Computed values

KRb₃Ni₂O₄ in Amm2, ε_biax = -1.2% in the (001) plane by HSE06 -> calculated band gap 3.78 eV
NbZrCN in P4/mmm, under 4 GPa by PBEsol -> (V − V0)/V0 -1.333 %
YPb₂NbO₆ in Amm2 by PBEsol -> density 7.447 g/cm³, avg. NN distance rNN 2.044 Å, a-axis length 8.034 Å, cell length b 6.113 Å, unit-cell parameter c 6.285 Å, average distance from the Y site to its 6 nearest neighbors 2.225 Å
ZrHf₂SSe₅ in P3m1, ε_[0001] = +1%, uniaxial by r2SCAN+rVV10 -> softest optical mode frequency at q = 0 (negative if unstable) 16.96 cm⁻¹
L10 PdZn in P4/mmm, ε_[100] = +2%, uniaxial by PBEsol -> D(E) averaged from about 0.2 eV below to about 0.2 eV above EF 0.241 states/eV per atom, average vF 9.830 10⁵ m/s, strain energy per atom 2.567 meV atom⁻¹, axial stress under uniaxial loading (tensile positive) 2.689 GPa
Ag5FCl4 in I4/mmm by rev-vdW-DF2 (remark: doubtful: it includes the strain energy of another functional's geometry) -> E_f -0.60 eV per atom
wurtzite CdSe in P63mc, +2.4% biaxial strain in the (0001) plane, other dimensions held by r2SCAN -> softest optical mode frequency at q = 0 (negative if unstable) 37.43 cm⁻¹
GeSi₂N₄ in P2₁/m, under 10 GPa by vdW-DF-C09 -> average electron effective mass 0.48 m₀
Fe₄Ni in Fmmm, ε_biax = +2% in the (001) plane by PBE -> net magnetic moment μ 2.03 Bohr magnetons per atom [experiment: unstrained Fe0.8Ni0.2 (alloy): saturation moment per atom 2.22 μB]
B₅P₃As₂ in R3m, ε_[0001] = -3%, uniaxial by PBEsol (remark: without LO-TO splitting) -> highest-frequency Γ mode without LO–TO splitting 834 cm⁻¹
NbWS₂Se₂ in P6̄m2 by PBE+D3(BJ) -> E_f -0.86 eV per atom
Ti2N2O in Cmc21, +1% uniaxial strain along [100] by PBEsol -> maximum distance from O to its first-shell neighbors 1.815 Å, mean transverse strain ε_trans -0.440 %
LaSbRu₂O₆ in R3 by MACE-MPA-0 (machine-learned potential) -> G_VRH 34.96 GPa, Young's modulus E in the Hill approximation 96.54 GPa, elastic stiffness coefficient c11 224.0 GPa, elastic stiffness coefficient c12 168.0 GPa, elastic stiffness coefficient c13 102.9 GPa, elastic stiffness coefficient c33 128.2 GPa
NaGaSeTe, sheet, on the lattice of InGaSeTe by r2SCAN -> D(E) averaged from about 0.2 eV below to about 0.2 eV above EF 1.038 states/eV per atom
Ga₅PAs₄ in R3m, ε_biax = +0.5% in the (0001) plane by HSE03 -> calculated lowest direct bandgap 1.341 eV [experiment: GaP0.2As0.8 (alloy, F-43m): band gap 1.67 eV (polycrystal, 1e+17 carriers per cm³, 300 K, direct, electroreflectance)]
BaPb in Cmcm by rSCAN -> D(E) averaged from about 0.2 eV below to about 0.2 eV above EF 0.351 states/eV per atom, average vF 3.952 10⁵ m/s
GaIn₃O₆ in R3 by LDA -> average electron effective mass 0.17 m₀
BaCdSnH₂ in P3m1 by MACE-MPA-0 (machine-learned potential) (remark: without LO-TO splitting) -> highest-frequency Γ mode without LO–TO splitting 1193 cm⁻¹
CuInSn in I4mm by r2SCAN+rVV10 (remark: doubtful) -> D(E) averaged from about 0.2 eV below to about 0.2 eV above EF 0.452 states/eV per atom, average vF 10.28 10⁵ m/s
Cs₆PAs in P6̄m2 by PET-OMat-S (machine-learned potential) -> softest optical mode frequency at q = 0 (negative if unstable) 31.82 cm⁻¹
B2 iron rhodium in Pm3̄m, ε_biax = -1.5% in the (001) plane by r2SCAN -> D(E) averaged from about 0.2 eV below to about 0.2 eV above EF 0.763 states/eV per atom, average vF 3.340 10⁵ m/s, DOS spin polarization near EF -78.96 %, maximum atom-resolved spin moment 3.364 Bohr magnetons, strain energy per atom 4.818 meV atom⁻¹, average in-plane stress (σxx + σyy)/2 (tensile > 0) -4.022 GPa [experiment: unstrained FeRh (CsCl type, Pm-3m): ordered moment 3.2 μB (for Fe, ferromagnetic phase, above transition, neutron diffraction)]
Sr₂HfTiO₆ in Pmm2 by LDA (remark: doubtful: it includes the strain energy of another functional's geometry) -> E_f -3.59 eV per atom
Mo₃SnSe₈, nanosheet by LDA (remark: doubtful) -> work function Φ 5.44 eV
GeGa₂Te₄ in I4̄m2 by LDA -> D(E) averaged from about 0.2 eV below to about 0.2 eV above EF 0.552 states/eV per atom
VSe₂O₆ in P2₁/c by PBE+U -> atomic volume 15.9 A^3/atom
Zr₂N₂O in I4/mmm by PBE -> calculated band gap 1.59 eV
InGaTe₃ in R32 by PBEsol -> density 6.364 g/cm³, avg. NN distance rNN 2.831 Å, a-axis length 7.254 Å, unit-cell parameter c 19.49 Å
Al₄PAs₃ in P4̄m2 by PBE+D3(BJ) -> transverse sound velocity vt of the polycrystalline aggregate 3.561 km s⁻¹, Debye temperature (elastic) 419.6 K
Ni₃Al₄ in C2/m by vdW-DF-cx -> D(E) averaged from about 0.2 eV below to about 0.2 eV above EF 0.494 states/eV per atom
Ge₂SSe in Pmn2₁ by rVV10 (remark: doubtful) -> average electron effective mass 0.33 m₀
SrZrRu6Si4 in P6/mmm by SevenNet-0 (machine-learned potential) -> E_f -0.52 eV per atom
Sb₄Se₃Te₃, nanosheet, strained -3% along both in-plane axes by HSE06@PBE -> E_vac − E_VBM 4.84 eV